Q: What does r²SCAN give for La2Si2As2P3H (space group P21)?
A: The shear modulus G is 41 GPa and the E-modulus is 103 GPa.

Task: estimate the r²SCAN+rVV10 result for orthorhombic K₂NaAgAl₄S₈ (space group P2₁2₁2₁, No. 19).
Answer: B0 44 GPa

Task: estimate the HSE06+D3 result for POF3 (space group R3m).
Answer: formation energy per atom -2.56 eV/atom

Q: What does r²SCAN+rVV10 give for K2Sn2O3 (space group I213)?
A: The shear modulus G is 21 GPa and the E-modulus is 50 GPa.

Q: What does HSE give for rhombohedral SbAsTe₂S (space group R3m, No. 160)?
A: The theoretical Eg^dir is 0.68 eV.

Task: estimate the r²SCAN+rVV10 result for tetragonal Sr₂ZnTaO₆ (space group I4/m, No. 87).
Answer: volume 12.4 Å³/atom

Task: estimate the r²SCAN result for orthorhombic YScGaSbO₇ (space group Imma, No. 74).
Answer: volume 11.5 Å³/atom

Task: estimate the r²SCAN+rVV10 result for the (112) surface plane of tetragonal Hf₂Co₂SnTe (space group P4̄m2, No. 115) (no spin).
Answer: surface energy per unit area 2.12 J/m²

Q: What does Boltzmann equation in PET-MAD, on a structure that the potential relaxed and DFT didn't give for rhombohedral Ag₃La₆ZnIn₃Se₁₆ (space group R3c, No. 161) (temperature: 300)?
A: The fractional contribution of the wave-like channel to κph at T = 300 K from the BTE using a machine-learning potential (MLP) is 61.12 %, the four-phonon scattering fraction for heat-carrying phonons at 300 K (BTE, MLIP) is 14.2 %, the phonon mean free path at 50% cumulative lattice thermal conductivity at 300 K (BTE, machine-learning potential) is 13.0 nm, the a-axis lattice thermal conductivity at 300 K (BTE, machine-learned potential) is 0.41 W/m-K, the MLIP-BTE κl ∥ b at 300 K is 0.41 W/m-K and the phonon thermal conductivity along the c axis at 300 K from the BTE with an ML potential is 0.44 W/m-K.

Q: What does perturbation theory (r²SCAN) give for KSnSb (space group R-3m) (temperature: 300, bands: hse06, carriers: electrons, doping: 19)?
A: The optical dielectric constant (AMSET input) is 9.8.

Task: estimate the r²SCAN result for the (001) surface plane of triclinic Cs₂MgTiMo₄O₁₆ (space group P1̄, No. 2).
Answer: surface energy per unit area 0.21 J/m²

Task: estimate the r²SCAN result for rhombohedral Ca₃NdTbTe₃Se₂ (space group R3m, No. 160).
Answer: formation energy per atom -1.95 eV/atom